Simulation summary

Formula & Symmetry & Case & Method & Remark & Highest-frequency Γ mode without LO–TO splitting [cm⁻¹] \\
\hline
rhombohedral Li₄AgCl₅ & R3m & uniaxial [11̄00] strain of +2% & r²SCAN & without LO-TO splitting & 424 \\